Calculated properties

formula, symmetry, method, result
Ti5Sn2N3, R-3m, r2SCAN+rVV10, net magnetization 0.00 μ_B/atom
(112)-oriented Fe3Ni4Ga surface, I4/mmm, r2SCAN meta-GGA, surface formation energy 2.19 J m⁻²